Simulation summary

We ran ensemble Monte Carlo (on r²SCAN's valleys corrected by HSE06) on magnesium mercury cadmium selenide (Mg2HgCdSe4) in I-42m and found that its mean velocity of electrons over their first 50 nm at 100 kV/cm is 2.70 10⁷ cm/s and its drift velocity of electrons at 100 kV/cm is 1.14 10⁷ cm/s.